DFT results

* In2AlSb3 (space group Cm, no. 8): LDA density of states within about 0.2 eV of the Fermi energy 0.400 states/eV per atom
* In2Ga2AlP5 (space group R3m, no. 160): PET-OMAD-S (machine-learned potential) elastic constant C44 31.14 GPa, ν_VRH 0.289, empirical Vickers hardness estimate 5.385 GPa, polycrystalline longitudinal elastic wave velocity v_l 5.407 km s⁻¹, S-wave velocity of the polycrystalline material 2.946 km s⁻¹, Θ_D (elastic) 347.8 K
* VPt (space group P4/mmm), -1% uniaxial strain along [001]: PBEsol minimum optical phonon frequency ω_min at the Γ point (imaginary modes negative) 179.2 1/cm
* Cs2KMoF6 (space group Fm-3m, no. 225): LDA mean atomic volume 17.8 Å3/atom
* RbK2LaCl6 (space group R3, no. 146), uniaxially strained by +3% along [0001]: PBEsol minimum optical phonon frequency ω_min at the Γ point (imaginary modes negative) 50.37 1/cm, average high-frequency dielectric constant 2.443, zero-frequency electronic refractive index (directional average) 1.563, double refraction (n_e − n_o) -0.001
* BaGa2SiIn (space group Fmm2): HSE06 calculated band gap 0.00 eV
* TiTa2Nb3N6 (space group P3m1, no. 156): PBEsol+DMFT max. long-lived d moment (PM state) 0.216 μ_B, max. instantaneous d moment 1.572 μ_B, quasiparticle mass renormalization 1.199
* Ta3RuVN5 (space group P3m1, no. 156): HISS (remark: doubtful: this method may have relaxed the cell to another structure than the given one) mean atomic volume 10.2 Å3/atom
* ZrZnAg (space group I4mm, no. 107): PBEsol K_0 114 GPa
* NbPt2 (space group Immm, no. 71), biaxial ε_∥ = -1.6%, (001) plane: r2SCAN minimum optical phonon frequency ω_min at the Γ point (imaginary modes negative) 111.8 1/cm
* Ba2CaNbO6 (space group C2/m, no. 12), uniaxially strained by -3% along [100]: PBEsol (remark: without LO-TO splitting) maximum zone-center phonon frequency (no LO-TO splitting) 743 1/cm
* Hg4Al (space group Immm): optB88-vdW (remark: doubtful: it includes the strain energy of another functional's geometry) formation energy from the elements 0.15 eV per atom